Computed values

formula, system, method, remark, result
amorphous SiO2 surface bearing 4.1 Si-CH3 groups per square nanometer, "etch step (*O)3Si(CH3) + HF(g) + H2O(g) → (*O)2SiF(CH3) + *OH + H2O(g) (HF breaking the Si-O back bond, with H2O as the proton's relay), initial d(Si-O) = 1.61, 1.64, 1.66 Å and d(Si-C) = 1.84 Å at the reacting Si, 1.66 Å bond broken, cell area 1.45 nm²", HSE06-D3(BJ)//r2SCAN+rVV10, not checked against measurements; a better way to the gas may need less; may include the release of crowding strain; one patch of a glass that a learned potential made; one site of one small amorphous model, E_des of the gaseous product 0.65 eV
aminated m-HfO2(001) with 3.8 bridging NH2 and 3.8 bridging OH per nm², "etch step *Hf + *NH2 + HBr(g) → *Hf-Br + NH3(g) (HBr turning NH2 into NH3), simulation cell with a 1.06 nm² cross-section parallel to the surface", RPBE//r2SCAN+rVV10, "not checked against measurements; a better way to the gas may need less; the surface is metastable, as it has a lower form", energy to desorb the gaseous product 0.26 eV
Si(100)-(2×1) surface with every surface dimer terminated by one Cl per atom, "etch step (*Si)SiCl3 + Cl(g) → *Si• + SiCl4(g) (Cl• breaking the last Si-Si back bond; once the site has reacted with 2 Cl2), simulation cell with a 1.18 nm² cross-section parallel to the surface", HSE06-D3(BJ)//r2SCAN+rVV10, not checked against measurements; includes the strain of a crowded layer; its electronic state is in doubt, energy to desorb the gaseous product 0.41 eV
W(110) + 5.3 Cl nm⁻² (terrace), "etch step *WCl3 + *Cl → WCl4(g) (the W is an adatom, and takes Cl from the terrace), simulation cell with a 1.13 nm² cross-section parallel to the surface", rev-vdW-DF2//r2SCAN+rVV10, not checked against measurements; a structure isn't fully relaxed; the open-shell product is less sure, desorption energy of the gas-phase product from its most stable adsorbed configuration found 5.03 eV
chlorine-covered silicon (001) 2×1 surface, "reaction P(SiH3)3(g) + Cl* → P(SiH3)2* + SiH3Cl(g) (exchange with a surface group; the two bonds swap partners) at a surface Ge atom next to Si, cell cross-section 2.36 nm² parallel to the surface", ωB97M-V//r2SCAN+rVV10, not checked against measurements; includes a rearrangement after desorption, desorption energy of the volatile product -0.10 eV
Rh(111) + 6.0 Cl nm⁻² (terrace), "etch step *RhCl + *Cl → RhCl2(g) (the Rh is an adatom, and takes Cl from the terrace), simulation cell with a 0.99 nm² cross-section parallel to the surface", r2SCAN+rVV10, not checked against measurements; other bonds change too; r2SCAN+rVV10's magnetism here may be an artefact; the open-shell product is less sure, desorption energy of the gas-phase product from its most stable adsorbed configuration found 4.05 eV
β-phase Si3N4(0001) with surface group densities of 6.0 nm⁻² (NH2) and 6.0 nm⁻² (NH), "reaction N-H* + SiH(NMe2)3 → N-Si(NMe2)3* + H2 (first ligand exchange), cell cross-section 1.50 nm² parallel to the surface", rev-vdW-DF2//r2SCAN+rVV10, not checked against measurements; includes a rearrangement after desorption, desorption energy of the volatile product -0.56 eV
Ru(0001) + 1.0 F nm⁻² (terrace), "etch step *RuO + *F → RuOF(g) (the Ru is an adatom, and takes F from the terrace), simulation cell with a 1.01 nm² cross-section parallel to the surface", r2SCAN+rVV10, not checked against measurements; a structure isn't fully relaxed; the open-shell product is less sure, energy to desorb the gaseous product 5.08 eV; desorption energy of the gas-phase product from its most stable adsorbed configuration found 5.27 eV
"hydroxylated α-Al2O3(1-102), with 4.1 terminal OH and 4.1 bridging OH per nm²", "etch step *Al + *OH + HBr(g) → *Al-Br + H2O(g) (HBr turning OH into H2O), 1.22 nm² cell", HSE06-D3(BJ)//r2SCAN+rVV10, not checked against measurements; a better way to the gas may need less, energy to desorb the gaseous product 1.52 eV